DFT results

V2TeCl2 (space group P63/mmc) by r2SCAN -> maximum magnetic moment on an individual atom 2.47 μB, net magnetization 0.00 T, FM stabilisation energy against the most favourable competing order -52 meV per magnetic atom
hexagonal Rh3FeNdB (space group P6/mmm, hexagonal) by r2SCAN (remark: 4f moments left out) -> maximum magnetic moment on an individual atom 3.33 μB, net magnetization 0.50 T, unsigned degree of spin polarisation at EF 25 %, FM stabilisation energy against the most favourable competing order 18 meV per magnetic atom
Li5Fe2O7 (space group C2/c) by r2SCAN+U -> maximum magnetic moment on an individual atom 3.28 μB, FM stabilisation energy against the most favourable competing order -27.5 meV per magnetic atom
monoclinic Cr3OsO8H2 (space group C2/m, monoclinic) by r2SCAN -> maximum magnetic moment on an individual atom 2.39 μB
MnFeO2(OH)2 (space group Pmn21) by r2SCAN -> maximum magnetic moment on an individual atom 3.73 μB, net magnetization 0.00 T, FM stabilisation energy against the most favourable competing order -134 meV per magnetic atom
rhombohedral RuNaO3 (space group R-3c, rhombohedral) by r2SCAN -> maximum magnetic moment on an individual atom 1.29 μB, net magnetization 0.00 T, FM stabilisation energy against the most favourable competing order -172 meV per magnetic atom
rhombohedral FeO3H3 (space group R-3, rhombohedral) by r2SCAN+rVV10 -> maximum magnetic moment on an individual atom 3.91 μB, net magnetization 0.00 T, FM stabilisation energy against the most favourable competing order -205 meV per magnetic atom
monoclinic OsK2I6 (space group P21/c, monoclinic) by r2SCAN -> maximum magnetic moment on an individual atom 1.35 μB, net magnetization 0.07 T, FM stabilisation energy against the most favourable competing order 0.0 meV per magnetic atom